First-principles data

* aqueous 1:1 reaction between [Ge(OH)₆]²⁻ and neutral C₂H₂O₄ yielding [Ge(C₂O₄)(OH)₄]²⁻ with loss of 2 H₂O, ligand, in any protonation state: oxalate: r²SCAN-D4/SMD//B3LYP-D4 with 12 explicit outer waters (remark: not checked against measurements, and ωB97M-V/SMD's mean absolute error on binding constants is 1.8 log units) common logarithm of the reaction equilibrium constant at 25 °C 14.1
* complexation reaction [B(OH)₃] + C₃H₄O₄ → [B(C₃H₃O₄)(OH)₂(H₂O)] in water, ligand, in any protonation state: malonate: ωB97M-V/SMD//B3LYP-D4 with no outer waters (remark: not checked against measurements, and ωB97M-V/SMD's mean absolute error on binding constants is 8.1 log units) common logarithm of the reaction equilibrium constant at 25 °C -8.6, standard reaction free energy ΔG° at 25 °C 49.2 kJ/mol
* aqueous equilibrium [AsO2(OH)2]⁻ + C2H5NO2 + H2O ⇌ [As(C2H4NO2)(OH)5]⁻, ligand, in any protonation state: glycinate: ωB97M-V/SMD//B3LYP-D4 with no outer waters (remark: not checked against measurements, and ωB97M-V/SMD's mean absolute error on binding constants is 8.1 log units) common logarithm of the reaction equilibrium constant at 25 °C -8.5, standard reaction free energy ΔG° at 25 °C 48.4 kJ/mol
* Hf(OH)₄(H₂O)₂ + C₆H₆O₂ = Hf(C₆H₄O₂)(OH)₂(H₂O)₂ + 2 H₂O (aqueous), ligand, in any protonation state: catecholate: r²SCAN-D4/SMD//B3LYP-D4 with 12 explicit outer waters (remark: not checked against measurements, and ωB97M-V/SMD's mean absolute error on binding constants is 1.8 log units) common logarithm of the reaction equilibrium constant at 25 °C 6.4
* aqueous-phase ligand exchange between [TiF₃(OH)(H₂O)₂] and HF yielding [TiF₄(H₂O)₂] + H₂O: r²SCAN-D4/SMD//B3LYP-D4 with no outer waters (remark: not checked against measurements, and ωB97M-V/SMD's mean absolute error on binding constants is 8.1 log units) common logarithm of the reaction equilibrium constant at 25 °C 7.7
* aqueous 1:1 reaction between [Hf(OH)₆]²⁻ and neutral C₄H₆O₆ yielding [Hf(C₄H₃O₆)(OH)₃(H₂O)]²⁻ with loss of 2 H₂O, ligand, in any protonation state: L-tartrate: DLPNO-CCSD(T)/CBS//B3LYP-D4 plus ωB97M-V/SMD solvation with no outer waters (remark: not checked against measurements, and ωB97M-V/SMD's mean absolute error on binding constants is 8.1 log units) common logarithm of the reaction equilibrium constant at 25 °C 23.4
* aqueous equilibrium [TiO2Cl(OH)]²⁻ + Cl⁻ + H2O + H⁺ ⇌ [TiOCl2(OH)2(H2O)]²⁻: ωB97M-V/SMD//B3LYP-D4 with 12 explicit outer waters (remark: not checked against measurements, and ωB97M-V/SMD's mean absolute error on binding constants is 1.8 log units; a species often fell apart among outer waters) common logarithm of the reaction equilibrium constant at 25 °C 8.1, standard reaction free energy ΔG° at 25 °C -46.2 kJ/mol
* proton-assisted ligand exchange of aqueous [Ti(OH)₄(H₂O)₂] with Br⁻ ([Ti(OH)₄(H₂O)₂] + Br⁻ + H⁺ ⇌ [TiBr(OH)₃(H₂O)₂] + H₂O): r²SCAN-D4/SMD//B3LYP-D4 with no outer waters and a literature proton hydration energy (remark: not checked against measurements, and ωB97M-V/SMD's mean absolute error on binding constants is 8.1 log units) common logarithm of the reaction equilibrium constant at 25 °C 7.4
* aqueous equilibrium [VO2F2]⁻ + HF + H2O ⇌ [VOF3(OH)(H2O)]⁻: PBE0-D3(BJ)/SMD//B3LYP-D4 with no outer waters (remark: not checked against measurements, and ωB97M-V/SMD's mean absolute error on binding constants is 8.1 log units) common logarithm of the reaction equilibrium constant at 25 °C -2.5
* complexation reaction [SbF(OH)₂(H₂O)] + HF → [SbF₂(OH)(H₂O)₂] in water: r²SCAN-D4/SMD//B3LYP-D4 with 12 explicit outer waters (remark: not checked against measurements, and ωB97M-V/SMD's mean absolute error on binding constants is 1.8 log units; a structure keeps a stray imaginary mode) common logarithm of the reaction equilibrium constant at 25 °C 2.2
* aqueous-phase ligand exchange between [TaO(OH)₃(H₂O)₂] and H₄SiO₄ yielding [Ta(H₃SiO₄)(OH)₄(H₂O)] + H₂O, ligand, in any protonation state: silicate: PBE0-D3(BJ)/SMD//B3LYP-D4 with 12 explicit outer waters (remark: not checked against measurements, and ωB97M-V/SMD's mean absolute error on binding constants is 1.8 log units) common logarithm of the reaction equilibrium constant at 25 °C 3.6
* the aqueous equilibrium [NbOF4(H2O)]⁻ + HF ⇌ [NbF5(OH)]⁻ + H2O: LC-ωPBE-D3(BJ)/SMD//B3LYP-D4 with no outer waters (remark: not checked against measurements, and ωB97M-V/SMD's mean absolute error on binding constants is 8.1 log units) common logarithm of the reaction equilibrium constant at 25 °C 3.4
* Ti(OH)₄(H₂O)₂ + NH₂OH = Ti(NH₂O)(OH)₃(H₂O) + 2 H₂O (aqueous), ligand, in any protonation state: hydroxylamine: ωB97M-V/SMD//B3LYP-D4 with 12 explicit outer waters (remark: not checked against measurements, and ωB97M-V/SMD's mean absolute error on binding constants is 1.8 log units) common logarithm of the reaction equilibrium constant at 25 °C 5.9, standard reaction free energy ΔG° at 25 °C -33.7 kJ/mol
* the aqueous equilibrium [GeF4(OH)(H2O)]⁻ + HF ⇌ [GeF5(H2O)]⁻ + H2O: r²SCAN-D4/SMD//B3LYP-D4 with no outer waters (remark: not checked against measurements, and ωB97M-V/SMD's mean absolute error on binding constants is 8.1 log units) common logarithm of the reaction equilibrium constant at 25 °C 7.3
* aqueous equilibrium [Ge(OH)5]⁻ + H3PO4 ⇌ [Ge(HPO4)(OH)3]⁻ + 2 H2O, ligand, in any protonation state: phosphate: DLPNO-CCSD(T)/CBS//B3LYP-D4 plus ωB97M-V/SMD solvation with no outer waters (remark: not checked against measurements, and ωB97M-V/SMD's mean absolute error on binding constants is 8.1 log units) common logarithm of the reaction equilibrium constant at 25 °C 13.4
* aqueous-phase ligand exchange between [SnF(OH)₃(H₂O)₂] and HF yielding [SnF₂(OH)₂(H₂O)₂] + H₂O: r²SCAN-D4/SMD//B3LYP-D4 with 12 explicit outer waters (remark: not checked against measurements, and ωB97M-V/SMD's mean absolute error on binding constants is 1.8 log units) common logarithm of the reaction equilibrium constant at 25 °C 4.9
* the aqueous equilibrium [SiO(OH)3]⁻ + C4H6O5 ⇌ [Si(C4H4O5)(OH)3]⁻ + H2O, ligand, in any protonation state: L-malate: DLPNO-CCSD(T)/CBS//B3LYP-D4 plus ωB97M-V/SMD solvation with no outer waters (remark: not checked against measurements, and ωB97M-V/SMD's mean absolute error on binding constants is 8.1 log units) common logarithm of the reaction equilibrium constant at 25 °C 9.9
* ligand exchange between [SbF₄(OH)₂]⁻ and HF yielding [SbF₅(OH)]⁻ and H₂O in aqueous solution: ωB97M-V/SMD//B3LYP-D4 with 12 explicit outer waters plus a DLPNO-CCSD(T) correction found without them (remark: not checked against measurements, and ωB97M-V/SMD's mean absolute error on binding constants is 1.8 log units) common logarithm of the reaction equilibrium constant at 25 °C -1.0
* proton-assisted ligand exchange of aqueous [VO₂Cl(H₂O)₃] with Cl⁻ ([VO₂Cl(H₂O)₃] + Cl⁻ + H⁺ ⇌ [VOCl₂(OH)(H₂O)₂] + H₂O): r²SCAN-D4/SMD//B3LYP-D4 with no outer waters and a literature proton hydration energy (remark: not checked against measurements, and ωB97M-V/SMD's mean absolute error on binding constants is 8.1 log units) common logarithm of the reaction equilibrium constant at 25 °C 5.5
* ligand substitution [Hf(OH)₂(H₂O)₆]²⁺ + H₂O₂ ⇄ [Hf(HO₂)(OH)(H₂O)₅]²⁺ + 2 H₂O in aqueous medium, ligand, in any protonation state: peroxide: PBE0-D3(BJ)/SMD//B3LYP-D4 with no outer waters (remark: not checked against measurements, and ωB97M-V/SMD's mean absolute error on binding constants is 8.1 log units) common logarithm of the reaction equilibrium constant at 25 °C 4.7
* aqueous-phase addition reaction [WOF₆]²⁻ + HF → [WF₇(OH)]²⁻: PBE0-D3(BJ)/SMD//B3LYP-D4 with 12 explicit outer waters (remark: not checked against measurements, and ωB97M-V/SMD's mean absolute error on binding constants is 1.8 log units) common logarithm of the reaction equilibrium constant at 25 °C -16.1
* the aqueous equilibrium [Ge(OH)4] + C6H8O7 ⇌ [Ge(C6H6O7)(OH)2(H2O)] + H2O, ligand, in any protonation state: citrate: ωB97M-V/SMD//B3LYP-D4 with no outer waters (remark: not checked against measurements, and ωB97M-V/SMD's mean absolute error on binding constants is 8.1 log units) common logarithm of the reaction equilibrium constant at 25 °C -1.6, standard reaction free energy ΔG° at 25 °C 9.4 kJ/mol
* the aqueous equilibrium [NbOF3(OH)(H2O)]⁻ + HF ⇌ [NbOF4(H2O)]⁻ + H2O: LC-ωPBE-D3(BJ)/SMD//B3LYP-D4 with no outer waters (remark: not checked against measurements, and ωB97M-V/SMD's mean absolute error on binding constants is 8.1 log units) common logarithm of the reaction equilibrium constant at 25 °C 9.2
* the aqueous equilibrium [Sb(OH)4]⁻ + C2H5NO2 ⇌ [Sb(C2H4NO2)(OH)3]⁻ + H2O, ligand, in any protonation state: glycinate: ωB97M-V/C-PCM//B3LYP-D4 with no outer waters (remark: not checked against measurements, and ωB97M-V/SMD's mean absolute error on binding constants is 8.1 log units) common logarithm of the reaction equilibrium constant at 25 °C 5.7
* ligand exchange between [MoF₅(OH)]⁻ and HF yielding [MoF₆]⁻ and H₂O in aqueous solution: ωB97M-V/SMD//B3LYP-D4 with no outer waters (remark: not checked against measurements, and ωB97M-V/SMD's mean absolute error on binding constants is 8.1 log units) common logarithm of the reaction equilibrium constant at 25 °C 3.3, standard reaction free energy ΔG° at 25 °C -19.0 kJ/mol
* the aqueous equilibrium [WO3(OH)]⁻ + HF + H2O ⇌ [WO2F(OH)2(H2O)]⁻: r²SCAN-D4/SMD//B3LYP-D4 with 12 explicit outer waters (remark: not checked against measurements, and ωB97M-V/SMD's mean absolute error on binding constants is 1.8 log units) common logarithm of the reaction equilibrium constant at 25 °C 5.8
* complexation reaction [MoO₂(OH)₂(H₂O)] + HF → [MoO₂F(OH)(H₂O)₂] in water: DLPNO-CCSD(T)/CBS//B3LYP-D4 plus ωB97M-V/SMD solvation with no outer waters (remark: not checked against measurements, and ωB97M-V/SMD's mean absolute error on binding constants is 8.1 log units) common logarithm of the reaction equilibrium constant at 25 °C 5.7
* aqueous equilibrium [VO(OH)3] + Cl⁻ + H2O + H⁺ ⇌ [VO2Cl(H2O)3]: ωB97M-V/SMD//B3LYP-D4 with 12 explicit outer waters (remark: not checked against measurements, and ωB97M-V/SMD's mean absolute error on binding constants is 1.8 log units) common logarithm of the reaction equilibrium constant at 25 °C -2.6, standard reaction free energy ΔG° at 25 °C 14.7 kJ/mol
* the aqueous equilibrium [Si(OH)4] + H4SiO4 ⇌ [Si(H3SiO4)(OH)3] + H2O, ligand, in any protonation state: silicate: DLPNO-CCSD(T)/CBS//B3LYP-D4 plus ωB97M-V/SMD solvation with no outer waters (remark: not checked against measurements, and ωB97M-V/SMD's mean absolute error on binding constants is 8.1 log units) common logarithm of the reaction equilibrium constant at 25 °C 1.0
* the aqueous equilibrium [BF(OH)2] + HF ⇌ [BF2(OH)(H2O)]: DLPNO-CCSD(T)/CBS//B3LYP-D4 plus ωB97M-V/SMD solvation with no outer waters (remark: not checked against measurements, and ωB97M-V/SMD's mean absolute error on binding constants is 8.1 log units) common logarithm of the reaction equilibrium constant at 25 °C 1.5
* conversion of [Sb(OH)₄]⁻ to [SbCl(OH)₃]⁻ in water that consumes one Cl⁻ and one H⁺ and releases one H₂O: r²SCAN-D4/SMD//B3LYP-D4 with 12 explicit outer waters (remark: not checked against measurements, and ωB97M-V/SMD's mean absolute error on binding constants is 1.8 log units) common logarithm of the reaction equilibrium constant at 25 °C 7.6
* complexation reaction [Zr(O₂)(OH)₂(H₂O)₂] + H₂O₂ → [Zr(O₂)₂(H₂O)₄] in water, ligand, in any protonation state: peroxide: PBE0-D3(BJ)/SMD//B3LYP-D4 with no outer waters (remark: not checked against measurements, and ωB97M-V/SMD's mean absolute error on binding constants is 8.1 log units) common logarithm of the reaction equilibrium constant at 25 °C -0.3